BeZnGe2As4 (space group No. 7), anion: As by r²SCAN -> reaction energy for hydrolysis to AsH3 -2.22 eV per H₂O